ZnIn2Te3S (space group No. 1) by r2SCAN+rVV10 → theoretical aV (lowest direct gap) -1.59 eV, modulus of hydrostatic compression 32.2 GPa
InGa3O6 (space group No. 8) by r²SCAN → theoretical aV (lowest direct gap) -4.35 eV, modulus of hydrostatic compression 85.5 GPa
Ba3P3N7 (space group No. 13) by r²SCAN → theoretical aV (lowest direct gap) -2.47 eV, modulus of hydrostatic compression 94.3 GPa
ZnSeO3·H2O (space group No. 14) by r2SCAN+rVV10 → theoretical aV (lowest direct gap) 1.87 eV, modulus of hydrostatic compression 28.8 GPa
AgAu2PS4 (space group No. 23) by r2SCAN+rVV10 → theoretical aV (lowest direct gap) 4.43 eV, modulus of hydrostatic compression 27.0 GPa
Pr2(C2O4)3·6H2O (space group No. 2) by r2SCAN+rVV10 (remark: 4f levels left out) → theoretical aV (lowest direct gap) 0.35 eV, modulus of hydrostatic compression 26.9 GPa
Rb2TcH9 (space group P-62m) by r²SCAN → theoretical aV (lowest direct gap) 0.95 eV, modulus of hydrostatic compression 17.1 GPa
Y2Te4SO14 (space group No. 2) by r²SCAN → theoretical aV (lowest direct gap) 0.65 eV, modulus of hydrostatic compression 50.3 GPa